DFT results

Calculations on neutral antisite La on the Sr sublattice in Sr3LaFe4O12 in Im-3m, cubic (40-atom supercell) with PBEsol+DMFT yield a max. long-lived d moment (PM state) of 3.994 μB and a max. instantaneous d moment of 4.119 μB. With LAK, we obtain for Sn2Ge5C in Pm a N(E) within ~0.4 eV of E_F of 0.109 states/eV per atom. With DFT (r2SCAN), we obtain for a substitutional Mg impurity at the Ti site in ZrTiSe4 in P2/m, monoclinic (1 of 4 replaced) (remark: doubtful: it includes the strain energy of another functional's geometry) an energy of substitution of 2.16 eV. Calculations on Cu2Al4AsPSe4 in C222, orthorhombic with BEEF-vdW yield an aggregate compressional wave velocity V_P of 5.138 km s⁻¹, a shear sound speed (polycrystalline) of 2.790 km s⁻¹ and a Debye temperature Θ_D from the average sound velocity of 328.1 K. Calculations on a free-standing 2D crystal of BiIn2Sb3Te9 in Cm, monoclinic (1L) with HSE06+D3 yield a calculated E_g of 0.56 eV. Calculations on U4ReOsAl6 in P-3m1, trigonal with LDA (VWN) yield a N(E) within ~0.4 eV of E_F of 1.764 states/eV per atom, a near-E_F spin polarization of 32.85 % and a largest on-site spin moment of 1.624 μB. With r2SCAN+SOC, we obtain for Ba2Sr3Pd in Immm, orthorhombic (remark: doubtful: it includes the strain energy of another functional's geometry) an E_f of -0.23 eV atom⁻¹. With PET-MAD-S 1.6 (machine-learned potential), we obtain for a BaAgAlH6(110) slab in F-43m, cubic (thickness t = 5.4 Å) a surface energy of 0.38 J/m^2. With r2SCAN+D3(BJ)-ATM, we obtain for perovskite YGaO3 in Pnma, orthorhombic an E_f of -3.05 eV atom⁻¹. Calculations on Nb substituting for Ta in Ta2W3C5 in P-6m2 (12.5% Nb) with hybrid DFT (HSE06) yield a N(E) within ~0.4 eV of E_F of 0.322 states/eV per atom. With DFT (r2SCAN), we obtain for a substitutional Se impurity at the P site in Cd2GeSiP4 in I-4, tetragonal (1 of 20 replaced) (remark: doubtful) an energy of substitution of 0.57 eV. With hybrid DFT (HSE06), we obtain for Ta3Nb5P8 in Cm, monoclinic a N(E) within ~0.4 eV of E_F of 0.134 states/eV per atom.